Q: What does ωB97M-V//ωB97X-D3(BJ) give for gaseous ScCl2(NEtMe) (name: dichloro(ethylmethylamido)scandium) (remark: not checked against measurements)?
A: The vertical ionization energy is 8.77 eV, the adiabatic ionization energy (the cation is rearranged) is 7.94 eV, the vertical electron affinity is 0.84 eV, the adiabatic electron affinity is 1.16 eV and the anion vertical detachment energy is 1.36 eV.

Task: estimate the B2GP-PLYP-D3(BJ)//ωB97X-D3(BJ) result for gaseous Ge(allyl)2 (name: bis(allyl)germanium) (remark: not checked against measurements).
Answer: vertical ionization energy 7.88 eV, adiabatic ionization energy 7.45 eV, adiabatic electron affinity (the anion is rearranged) 0.49 eV and anion vertical detachment energy (the anion is rearranged) 1.05 eV

Q: What does CCSD(T)//ωB97X-D3(BJ) give for gaseous TeH(OSiMe3) (name: hydrido(trimethylsiloxo)tellurium) (remark: not checked against measurements)?
A: The vertical ionization energy is 8.36 eV, the adiabatic ionization energy is 8.03 eV, the adiabatic electron affinity is 1.04 eV and the anion vertical detachment energy is 2.25 eV.

Task: estimate the PBE0-D3(BJ)//ωB97X-D3(BJ) result for gaseous Ga(dmae) (name: (2-dimethylaminoethoxo)gallium) (remark: not checked against measurements).
Answer: vertical ionization energy 7.74 eV and adiabatic ionization energy 7.44 eV

Task: estimate the PBE0-D3(BJ)//ωB97X-D3(BJ) result for gaseous ZnMe(SiCl3) (name: methyl(trichlorosilyl)zinc) (remark: not checked against measurements).
Answer: vertical ionization energy 9.27 eV, adiabatic ionization energy 8.74 eV, adiabatic electron affinity 0.72 eV and anion vertical detachment energy 1.64 eV

Task: estimate the B2GP-PLYP-D3(BJ)//ωB97X-D3(BJ) result for gaseous SnClI (name: chloroiodotin) (remark: not checked against measurements).
Answer: vertical ionization energy 9.35 eV, adiabatic ionization energy 9.16 eV and adiabatic electron affinity 1.72 eV

Q: What does r2SCAN-D4//ωB97X-D3(BJ) give for gaseous MnCp (name: (cyclopentadienyl)manganese)?
A: The vertical ionization energy is 7.05 eV and the adiabatic ionization energy is 6.86 eV.

Q: What does ωB97M-V//ωB97X-D3(BJ) give for gaseous LaCl3(OMe2) (name: trichloro(dimethyl ether)lanthanum) (remark: not checked against measurements)?
A: The vertical ionization energy is 10.76 eV, the adiabatic ionization energy is 9.59 eV, the adiabatic electron affinity is 0.54 eV and the anion vertical detachment energy is 1.08 eV.

Q: What does B2GP-PLYP-D3(BJ)//ωB97X-D3(BJ) give for gaseous GeCl(NH2)2 (name: diamidochlorogermanium) (remark: not checked against measurements)?
A: The vertical ionization energy is 8.27 eV, the adiabatic ionization energy is 6.79 eV, the vertical electron affinity is 1.46 eV, the adiabatic electron affinity is 2.40 eV and the anion vertical detachment energy is 3.46 eV.

Q: What does ωB97M-V//ωB97X-D3(BJ) give for gaseous PtHMe3 (name: hydridotrimethylplatinum) (remark: not checked against measurements)?
A: The vertical ionization energy is 8.45 eV, the adiabatic ionization energy is 7.77 eV, the vertical electron affinity is 0.58 eV, the adiabatic electron affinity is 1.62 eV and the anion vertical detachment energy is 2.56 eV.

Q: What does CCSD(T)//ωB97X-D3(BJ) give for gaseous AsEt3 (name: triethylarsine)?
A: The vertical ionization energy is 8.37 eV and the adiabatic ionization energy is 7.71 eV.

Q: What does B2GP-PLYP-D3(BJ)//ωB97X-D3(BJ) give for gaseous C2F5I (name: pentafluoroiodoethane)?
A: The vertical ionization energy is 10.41 eV and the adiabatic ionization energy is 10.14 eV.

Task: estimate the ωB97M-V//ωB97X-D3(BJ) result for gaseous Sb(OH)3 (name: trihydroxoantimony) (remark: not checked against measurements).
Answer: vertical ionization energy 10.47 eV, adiabatic ionization energy 9.79 eV, adiabatic electron affinity 0.17 eV and anion vertical detachment energy 1.95 eV

Task: estimate the PBE0-D3(BJ)//ωB97X-D3(BJ) result for gaseous OsO3F (name: fluorotrioxoosmium) (remark: not checked against measurements).
Answer: vertical ionization energy 10.25 eV, adiabatic ionization energy 9.59 eV, vertical electron affinity 2.37 eV, adiabatic electron affinity 3.05 eV and anion vertical detachment energy 3.93 eV

Task: estimate the B2GP-PLYP-D3(BJ)//ωB97X-D3(BJ) result for gaseous Cu(acac)(CO) (name: (acetylacetonato)(carbonyl)copper) (remark: not checked against measurements).
Answer: vertical ionization energy 8.44 eV and adiabatic ionization energy 8.07 eV

Q: What does r2SCAN-D4//ωB97X-D3(BJ) give for gaseous ZrEt4 (name: tetraethylzirconium) (remark: not checked against measurements)?
A: The vertical ionization energy is 7.90 eV, the adiabatic ionization energy (the cation is rearranged) is 6.94 eV, the adiabatic electron affinity is 0.09 eV and the anion vertical detachment energy is 0.61 eV.

Task: estimate the ωB97M-V//ωB97X-D3(BJ) result for gaseous Al(iBu)2 (name: diisobutylaluminium) (remark: not checked against measurements).
Answer: vertical ionization energy 6.47 eV, vertical electron affinity 0.67 eV, adiabatic electron affinity 1.13 eV and anion vertical detachment energy 1.36 eV

Task: estimate the PBE0-D3(BJ)//ωB97X-D3(BJ) result for gaseous GaCl2(dmae) (name: dichloro(2-dimethylaminoethoxo)gallium) (remark: not checked against measurements).
Answer: vertical ionization energy 9.48 eV, adiabatic ionization energy 8.90 eV, adiabatic electron affinity (the anion is rearranged) 0.44 eV and anion vertical detachment energy (the anion is rearranged) 3.04 eV

Task: estimate the r2SCAN-D4//ωB97X-D3(BJ) result for gaseous Ni(CO)2(NMe3) (name: dicarbonyl(trimethylamine)nickel) (remark: not checked against measurements; the double hybrid and the other functionals disagree).
Answer: vertical ionization energy 7.45 eV and adiabatic ionization energy 7.03 eV

Task: estimate the PBE0-D3(BJ)//ωB97X-D3(BJ) result for gaseous ZrF2(NH2) (name: amidodifluorozirconium) (remark: not checked against measurements).
Answer: vertical ionization energy 7.27 eV, adiabatic ionization energy 7.07 eV, vertical electron affinity 0.48 eV, adiabatic electron affinity 0.51 eV and anion vertical detachment energy 0.54 eV

Q: What does PBE0-D3(BJ)//ωB97X-D3(BJ) give for gaseous TiEtCl (name: chloro(ethyl)titanium) (remark: not checked against measurements; not a one-electron transition, so may not be a spectrum's first strong band)?
A: The vertical ionization energy is 7.08 eV.

Q: What does B2GP-PLYP-D3(BJ)//ωB97X-D3(BJ) give for gaseous GeMe2Et (name: ethyldimethylgermanium) (remark: not checked against measurements)?
A: The vertical ionization energy is 7.16 eV, the adiabatic ionization energy is 6.17 eV, the vertical electron affinity is 0.51 eV, the adiabatic electron affinity is 1.20 eV and the anion vertical detachment energy is 1.71 eV.

Q: What does PBE0-D3(BJ)//ωB97X-D3(BJ) give for gaseous GaH(OH) (name: hydrido(hydroxo)gallium) (remark: not checked against measurements)?
A: The vertical ionization energy is 8.33 eV, the adiabatic ionization energy is 7.31 eV, the vertical electron affinity is 0.94 eV, the adiabatic electron affinity is 1.33 eV and the anion vertical detachment energy is 1.79 eV.

Task: estimate the PBE0-D3(BJ)//ωB97X-D3(BJ) result for gaseous AsHCl2 (name: dichloroarsine).
Answer: vertical ionization energy 10.24 eV

Q: What does PBE0-D3(BJ)//ωB97X-D3(BJ) give for gaseous PH2(SMe) (name: (methanethiolato)phosphine) (remark: not checked against measurements)?
A: The vertical ionization energy is 9.12 eV and the adiabatic ionization energy is 8.43 eV.

Q: What does ωB97M-V//ωB97X-D3(BJ) give for gaseous TiCpF3 (name: (cyclopentadienyl)trifluorotitanium) (remark: not checked against measurements)?
A: The vertical ionization energy is 9.95 eV, the adiabatic ionization energy is 9.38 eV, the vertical electron affinity is 0.54 eV, the adiabatic electron affinity is 1.37 eV and the anion vertical detachment energy is 2.00 eV.

Task: estimate the B2GP-PLYP-D3(BJ)//ωB97X-D3(BJ) result for gaseous Ru(Me-amd) (name: (N,N'-dimethylacetamidinato)ruthenium) (remark: not checked against measurements; a ground state's spin is unsure; not a one-electron transition, so may not be a spectrum's first strong band).
Answer: vertical ionization energy 6.34 eV

Q: What does PBE0-D3(BJ)//ωB97X-D3(BJ) give for gaseous AlBr3(CO) (name: tribromo(carbonyl)aluminium) (remark: not checked against measurements)?
A: The vertical ionization energy is 10.05 eV, the adiabatic ionization energy is 9.81 eV, the vertical electron affinity is 0.67 eV, the adiabatic electron affinity is 1.85 eV and the anion vertical detachment energy is 2.94 eV.

Q: What does PBE0-D3(BJ)//ωB97X-D3(BJ) give for gaseous NiCl2(NHMe2) (name: dichloro(dimethylamine)nickel) (remark: not checked against measurements)?
A: The vertical ionization energy is 9.52 eV, the vertical electron affinity is 1.69 eV, the adiabatic electron affinity is 1.80 eV and the anion vertical detachment energy is 1.95 eV.

Q: What does CCSD(T)//ωB97X-D3(BJ) give for gaseous ScCl2Br (name: bromodichloroscandium) (remark: not checked against measurements)?
A: The vertical ionization energy is 11.12 eV, the adiabatic ionization energy is 10.60 eV, the vertical electron affinity is 1.60 eV, the adiabatic electron affinity is 1.82 eV and the anion vertical detachment energy is 2.11 eV.

Task: estimate the PBE0-D3(BJ)//ωB97X-D3(BJ) result for gaseous MeSH (name: methanethiol).
Answer: vertical ionization energy 9.32 eV and adiabatic ionization energy 9.23 eV

Task: estimate the PBE0-D3(BJ)//ωB97X-D3(BJ) result for gaseous SnCl2(NEt2) (name: dichloro(diethylamido)tin) (remark: not checked against measurements).
Answer: vertical ionization energy 8.56 eV, adiabatic ionization energy (the cation is in loosely held pieces) 6.13 eV, vertical electron affinity 2.33 eV, adiabatic electron affinity 2.90 eV and anion vertical detachment energy 3.49 eV